## vanadium dioxide(B)
DFT-HSE06 results
enthalpy of formation: -2.59 eV atom⁻¹
experiment: VO2 (α): formation enthalpy = -714.1 kJ/mol (298 K)

## SnCu₃S₄ (I4̄2m)
HSE06+D3 results
enthalpy of formation: -0.37 eV atom⁻¹

## Zn₂Pd₃Mg₃ (R3m)
DFT-r2SCAN results
enthalpy of formation: -0.54 eV atom⁻¹

## Zn₂CaSrAs₃ (C2/m)
DFT-r2SCAN results
enthalpy of formation: -0.95 eV atom⁻¹

## zinc-blende MgSe (F-43m)
r2SCAN+rVV10 results
enthalpy of formation: -1.45 eV atom⁻¹
experiment: MgSe (phase not stated): formation enthalpy = -65.2 kcal/mol (298 K)

## Be₃Co₄Ti (P4/mmm)
DFT-r2SCAN results
enthalpy of formation: -0.25 eV atom⁻¹

## PbBa₃Br₄F₄ (P4mm)
HSE06+D3 results
enthalpy of formation: -2.98 eV atom⁻¹

## Sc₃YO₆ (Ia3̄)
DFT-r2SCAN results
enthalpy of formation: -3.84 eV atom⁻¹

## BaAl2Te4 (P4/nbm)
r2SCAN+rVV10 results
enthalpy of formation: -1.06 eV atom⁻¹

## Hf₈AsTe₇Se₃₂ (C2/m)
vdW-DF-cx results
enthalpy of formation: -0.65 eV atom⁻¹

## KMg3Al8 (P3m1)
DFT-r2SCAN results
enthalpy of formation: 0.07 eV atom⁻¹

## Zr₅YN₄ (C2/m)
r2SCANh results
enthalpy of formation: -1.55 eV atom⁻¹

## Ta2Se (P4/nmm)
vdW-DF-cx results
enthalpy of formation: -0.47 eV atom⁻¹

## V₃Ti (Fm3̄m)
DFT-r2SCAN results
enthalpy of formation: 0.01 eV atom⁻¹

## double perovskite CrSr₂SbO₆ (I4/m)
r2SCAN+U results
enthalpy of formation: -2.62 eV atom⁻¹

## SnTi₂Sc (Cmcm)
r2SCAN+rVV10 results
enthalpy of formation: -0.46 eV atom⁻¹